PET-OMat-S (machine-learned potential) run on Hf3Se2S3Te, 2D sheet (remark: doubtful: the cell and its end members may not have kept one structure) finished: mixing enthalpy ΔH_mix with respect to Hf3Se5Te and Hf3S5Te in the same 2D structure = -0.614 meV/atom